First-principles data

compound & space group & system & functional & result \\
\hline
LiAgCl2 & Pmn21, #31 & neutral H_{i} defect, +0.5% biaxial strain in the (001) plane, 32-atom supercell & optB88-vdW & net spin moment of the cell 1 μB; largest spin moment on one atom 0.188 μB \\
GaNbC2 & P63mc, #186 & neutral Nb_{i} defect, 32-atom cell, μ_i = μ_i(pure element) & PBE & formation energy 1.03 eV \\
Cs2Tl2BrCl5 & I4mm, #107 & - & PBEsol & formation energy -1.34 eV per atom \\
HfSSe & P2/m, #10 & free-standing 2D crystal, N = 4 layers & SevenNet-0+D3(BJ) (machine-learned potential) & cleavage energy 0.44 J/m² \\
HfSnS2Se2 & P2/m, #10 & free-standing 2D crystal, 1L nanosheet & PBE+D3(BJ) & work function 6.09 eV \\
Pb3GeSe4 & - & free-standing 2D crystal & PBE & mean distance to the nearest neighbour 2.731 Å; height between the outermost atoms 2.917 Å; lattice constant a 8.900 Å; lattice constant b 17.19 Å; mean distance from Ge to its 3 nearest neighbours 2.652 Å; mean distance from Pb to its 3 nearest neighbours 2.930 Å \\
ordered In0.75Ga0.25Sb(010) surface & Cm, #8 & 6.9-Å-thick slab & LDA & ionization potential 4.80 eV \\
Ca2AgSi & - & (010) film, about 8 Å thick (on the ordered crystal's own axes), with Cd for the outermost Ag & PBE & work function 2.92 eV \\